Simulation summary

Formula & Symmetry & System & Method & Remark & Surface energy [J/m2] & expt. \\
\hline
Sc5S2 & C2/c & (001) surface, 15.5 Å film & hybrid DFT (HSE06) & doubtful: it includes the strain energy of another functional's geometry & 1.29 & - \\
BaFe2Se4 & I4/m & (100) surface, 3.8 Å film & DFT-PBEsol & doubtful & 0.30 & - \\
MgLaRhSi2 (100) & I-4m2 & film thickness 4.1 Å & r2SCAN+SOC & doubtful: it includes the strain energy of another functional's geometry & 1.25 & - \\
Pt5Al (100) & C2/m & film thickness 22.9 Å & rev-vdW-DF2 & doubtful: it includes the strain energy of another functional's geometry & 2.00 & - \\
Ti5Co4Cu (101) & P4/mmm & film thickness 11.5 Å & EAM (force field) & - & 1.89 & - \\
Mg2Nb2O7 (110) & C2/m & film thickness 15.5 Å & DFT-PBEsol & - & 0.77 & - \\
Mg2ZnSSe2 (100) & Cmc21 & film thickness 6.2 Å & HISS+SOC & doubtful: it includes the strain energy of another functional's geometry & 0.56 & - \\
diniobium carbide (11-20) & P-3m1 & film thickness 6.2 Å & optB88-vdW & doubtful: it includes the strain energy of another functional's geometry & 3.28 & - \\
Ti4InSbN2 (11-20) & P-6m2 & film thickness 6.3 Å & r2SCAN+D3(BJ)-ATM & doubtful: it includes the strain energy of another functional's geometry & 1.74 & - \\
Ti2HgBr4 (010) & C2/m & film thickness 6.9 Å & DFT (r2SCAN) & - & 0.20 & - \\
cubic barium fluoride (110) & - & film thickness 4.3 Å & r2SCAN+rVV10 & - & 0.54 & BaF2 (Fm-3m): surface energy 0.28 J/m² (experimental) \\
YScPd4Sn2 (11-20) & R-3m & film thickness 11.6 Å & hybrid DFT (HSE06) & doubtful: it includes the strain energy of another functional's geometry & 1.17 & - \\
Ti2Ir3Sn2 (11-20) & R3m & film thickness 11.0 Å & r2SCAN+SOC & doubtful: it includes the strain energy of another functional's geometry & 1.39 & - \\
LaZn2GaAl (100) & Imm2 & film thickness 10.5 Å & mBEEF & doubtful: it includes the strain energy of another functional's geometry & 1.23 & - \\
Sr3NiAu (110) & C2/m & film thickness 12.0 Å & BEEF-vdW & doubtful: it includes the strain energy of another functional's geometry & 0.60 & - \\
LuPtSn (10-10) & P-62m & film thickness 19.1 Å & HISS & doubtful: it includes the strain energy of another functional's geometry & 1.52 & - \\
Zn6S5Se (10-10) & P31m & film thickness 11.4 Å & Stillinger-Weber (force field) & - & 1.16 & - \\
BaMgBiF (100) & P4/nmm & film thickness 7.0 Å & DFT-PBEsol & - & 0.64 & - \\
CaAs (10-10) & P-62m & film thickness 18.0 Å & PET-OMat-S (machine-learned potential) & - & 0.80 & - \\
KGaPo2 (101) & I4/mcm & film thickness 8.2 Å & HSE12 & doubtful: it includes the strain energy of another functional's geometry & 0.24 & - \\
ZrNiGe (001) & Pnma & film thickness 3.6 Å & hybrid DFT (HSE06) & doubtful: it includes the strain energy of another functional's geometry & 2.23 & - \\
Zr3Ti2N5 (010) & Immm & film thickness 6.7 Å & DFT (LDA) & doubtful: it includes the strain energy of another functional's geometry & 1.75 & - \\
Ta5WRu4 (110) & P4/mmm & film thickness 9.0 Å & DFT (r2SCAN) & - & 2.37 & - \\
Hf3Zr2CN4 & I4mm & (110) surface, 9.1 Å film & PET-OMat-S (machine-learned potential) & - & 1.16 & - \\
V4W5 & C2/m & (001) surface, 19.5 Å film & HSE12s & doubtful: it includes the strain energy of another functional's geometry & 3.90 & - \\
Rb2NiCl5 (100) & I4mm & film thickness 7.0 Å & r2SCAN+rVV10 & - & 0.22 & - \\
Ba2HfOS3 (010) & Immm & film thickness 12.4 Å & hybrid DFT (HSE06) & - & 0.65 & - \\
niobium gallium carbide MAX phase (11-20) & P63/mmc & film thickness 4.7 Å & PET-MAD-S 1.6 (machine-learned potential) & - & 2.51 & - \\
Sr2OPo & P4/nmm & (100) surface, 9.6 Å film & DFT (LDA) & doubtful: it includes the strain energy of another functional's geometry & 0.71 & - \\
Y2CuGa (110) & P4/mmm & film thickness 7.3 Å & DFT (LDA) & doubtful: it includes the strain energy of another functional's geometry & 1.23 & - \\
Nb3AsP2 (010) & Fdd2 & film thickness 3.6 Å & DFT (r2SCAN) & - & 2.03 & - \\
V4CuTe8 (001) & F-43m & film thickness 5.4 Å & DFT (r2SCAN) & - & 0.35 & - \\